[DFT (r2SCAN)] V_O near the a-HfO2/a-InGaZn4O7 interface, a-InGaZn4O7 side, 4.0 Å from interface 2, local coordination 1 Ga + 2 Zn (remark: one site in one model; one charge is only metastable; the glass itself may hold the carrier; the same calculation in HSE06 missed its lab check): thermodynamic charge-state transition energy (+1/0) measured from the valence band top of amorphous InGaZn4O7 = 1.35 eV
[DFT (LDA)] polar orthorhombic (Pca21) ZrO2 with Zn on 3.12% of the cation sites and Mo on 3.12% of the cation sites, stress-free, one quasi-random Zr30ZnMoO64 cell, single domain, axis 1 the long one and 3 along the polarization as counted from fluorite (remark: not checked against measurements): second-order elastic constant C44 = 81 GPa, second-order elastic constant C55 = 87 GPa, second-order elastic constant C66 = 114 GPa
[ωB97M-V//ωB97X-D3(BJ)] gas-phase dissociative ionization e⁻ + RhCp(CO)(NCMe) → Rh(CO)(NCMe)⁺ + Cp + 2 e⁻, NCMe: acetonitrile (remark: not checked against measurements; a ground state's spin is unsure): thermodynamic threshold (T = 0 K) = 9.43 eV
[CCSD(T)//PBE0-D3(BJ)] gas-phase reaction CaF2 → CaF + F (remark: not checked against measurements): ΔH_diss(298 K) of the bond = 579.9 kJ/mol
[B2GP-PLYP-D3(BJ)//ωB97X-D3(BJ)] dissociation of gaseous Sn(O2CH)2 into Sn(O2CH) and O2CH (remark: not checked against measurements): bond dissociation energy (BDE) at 0 K = 4.41 eV
[transition-state theory on r2SCAN+rVV10] amorphous Si3N4 with surface densities of 4.3 NH2 and 4.3 NH per nm², reaction N-H* + BuCHCH2 → N-(BuCHCH2·H)* (BuCHCH2 = 1-hexene), surface cell area 1.16 nm², p = 10 Pa (remark: this method missed its lab check on sticking probabilities; its edge-sharing tetrahedra may be unusually reactive; one patch of a glass that a learned potential made; the slab has a lower form): Ea(from adsorbed state, 250 °C) in the Arrhenius rate law = 1.94 eV, log10 of the forward prefactor in s⁻¹ at 250 °C, with the adsorbed state as the initial state = 10.4, log10 of the forward rate constant from the adsorbed state (s⁻¹) at 250 °C = -8.2, log10 of the rate constant of the reverse reaction in s⁻¹ at 250 °C = -9.6, log10 of the reaction probability at 250 °C = -19.8
[DFT-PBEsol] rutile SnO2 (P42/mnm), V on Sn's site, charge +1: d_V–O (4 nearest O) = 1.90 angstrom, stretching force constant between vanadium and each of its 4 nearest oxygen atoms = 2.9 eV/Å², distance from V to each of its 5th through 6th closest O neighbors = 1.95 angstrom, V–O stretching force constant for the 5th to 6th nearest O atoms = 0.6 eV/Å²
[r2SCAN with semicore states] low-density a-InGaZnO4 (ρ = 5.24 g/cm³), O atom (bonded to 2 In and 2 Zn at 1.92 to 2.23 Å), melt-quench model no. 3, without defects (remark: such values missed their lab check; a learned potential made the glass): ¹⁷O quadrupolar coupling constant C_Q = 1.98 MHz
[r2SCAN with HSE06 band edges + a polaron self-interaction correction] o-hafnium(IV) oxide (Pca21), Sr-for-Hf substitution (SrHf) (remark: a charge may not be stable; the host's gap may be too narrow; the carriers probably lie mostly on the host's atoms): charge-state transition level (2+/1-) referenced to the VBM = 0.59 eV, charge-state transition level (2+/1-) under the CBM = 5.49 eV
[DFT (r2SCAN)] amorphous Ga-Zn-O with Ga:Zn = 5:1, O atom (bonded to 3 Ga; 3.02 Å from the defect) at an O vacancy (charge 0; the missing O was bonded to 2 Ga and 2 Zn; nearest metals Zn at 1.6 Å, Ga at 1.6 Å, Zn at 2.2 Å, Ga at 2.3 Å and Ga at 3.2 Å) (remark: not checked against measurements; a learned potential made the glass; with the core hole its sign may differ): ΔEB(O 1s, initial state) with respect to the pristine-film O average = 0.01 eV, ΔEB(O 1s, initial state) with respect to the same site in the defect-free cell = 0.01 eV
[HSE06+rVV10 on r2SCAN+rVV10 geometries] one Ir atom on free-standing graphene with a single C vacancy, at 6% biaxial tension (remark: not checked against measurements; leaving the opening costs more): cross-layer diffusion barrier starting at the landing site = 1.20 eV
[a mean-field microkinetic model on rev-vdW-DF2 (worse than guessing on published processes)] thermal ALD of ruthenium films on Ru(0001) from RuOF4, with CO as the second reactant, doses: 10 Pa for 2 s then 100 Pa for 10 s, with 5 s purges (remark: this model missed its lab check; the precursor may go on decomposing, so the real window may end far lower; the film may be impure; by-products leave only because the model's crowding weakens their binding): minimum temperature of the ALD window, scanned from 50 to 400 °C = 350 °C, maximum ALD window temperature in a 50–400 °C scan = 400 °C
[DFT-PBEsol] vacancy-compensated Ca-doped Hf0.5Zr0.5O2 (monoclinic, P21/c) with 3.12% Ca on cation sites and 1.56% vacancies on O sites, in-plane lattice fixed to the polar phase's (001) plane at +1% biaxial strain, most stable orientation of this phase, one Zr16Hf15CaO63 special quasirandom structure (remark: not checked against measurements): pseudocubic short-axis length = 5.089 angstrom, intermediate pseudocubic lattice parameter = 5.251 angstrom, largest pseudocubic lattice parameter = 5.297 angstrom
[rev-vdW-DF2] the reaction CHOH* → COH* + H* on Si-terminated Mo5Si3(110) (remark: this method missed its lab check): activation energy from the adsorbed reactant = 0.42 eV
[r2SCAN+rVV10] polar orthorhombic (Pca21) ZrO2 with Gd on 12.5% of the cation sites and Ta on 12.5% of the cation sites, stress-free, one quasi-random Zr24Gd4Ta4O64 cell, uniform polarization reversal through the tetragonal structure (remark: not checked against measurements): switching barrier Eb = 26.3 meV per formula unit, total energy change on polarization reversal with the dopant configuration frozen = -2.6 meV per formula unit, c-axis spontaneous polarization, half the polarization change on switching = 52.0 μC/cm²
[transition-state theory on HSE06-D3(BJ)//r2SCAN+rVV10] non-crystalline SiO2 with 4.1 surface OH groups per square nanometer, tricarbonyl(trimethylenemethane)ruthenium adsorbed on a full inhibitor layer of acetic acid (bound by AcOH + OH* → C2H3O2* + H2O; 3.4 per nm²), surface cell area 1.45 nm², p = 10 Pa (remark: not checked against measurements; one patch of a glass that a learned potential made; the slab has a lower form; with estimated vibrations): log10 θ_mol,eq (fractional, non-reactive) at 250 °C = -8.3